Calculated properties

According to r²SCAN+rVV10, a free-standing (101) film of 6 cation layers cut from tetragonal (P42/nmc) ZrO2 (indexed on a 3.6 × 3.6 × 5.2 Å cell, with 2 H2O taken up on each face, doped with 2 Gd for Zr and 1 O vacancy per 45 Å² cell, dopants in the outermost cation layer) (remark: not checked against measurements) has an average effective coordination number of Gd of 6.8, a mean Gd–ligand bond length of 2.323 Å, an average Bader charge of Gd of 2.13 e, a Gd–Gd NN distance of 3.58 Å, a min. V_O–Gd spacing of 2.20 Å and a mean change in the vectors of bonds distant from the dopant sites of 0.01 Å.